Computed values

According to DD-PBE0 on HSE06 geometries, a substitutional Hf impurity at the Al site neighboring an Al vacancy in theta-alumina (charge +1, spin 3/2, on the Al site with 4 O at a mean 1.77 Å and the Al site with 4 O at a mean 1.77 Å, about Cs symmetry, nucleus: Al with 6 O at 1.81 to 2.01 Å, 3.51 Å from the atom with the most spin) (remark: the ground state is unsure) has a ²⁷Al quadrupolar coupling constant of -6.28 MHz and an atomic spin population (Voronoi partitioning) of -0.003 electrons.
According to DFT-HSE06, a substitutional Sc impurity at the Al site neighboring a N vacancy in aluminum nitride (charge 0, spin 1/2, about Cs symmetry, nucleus: Al with 4 N at 1.86 to 1.90 Å, 3.26 Å from the atom with the most spin, mean of 2 alike) (remark: the sign means little, as η is near 1) has a ²⁷Al quadrupolar coupling constant of 2.33 MHz and an EFG asymmetry parameter η of 0.99.